orthorhombic Sr1 Zn4 in #63 / DFT-r2SCAN / formation enthalpy: -0.2 eV atom⁻¹
tetragonal As2 Nb1 Si2 V1 in #99 / DFT-r2SCAN / formation enthalpy: -0.5 eV atom⁻¹